r²SCAN+rVV10 run on amorphous SiO2 with 4.1×10¹⁴ OH/cm², reaction BuCCH → C6H9* + H* (by C-H scission, opening one of the surface's Si-O bonds; BuCCH = 1-hexyne), 1.45 nm² of surface per supercell (remark: one patch of a glass that a learned potential made; the slab has a lower form) finished: dTS(H–O) of the bond formed in the reaction = 1.33 Å, dTS(C–Si) of the bond formed in the reaction = 1.94 Å, C–H separation at the saddle point for the bond that breaks = 1.26 Å, O–Si separation at the saddle point for the bond that breaks = 1.90 Å, lower bound on ν_imag of the transition state = 933 1/cm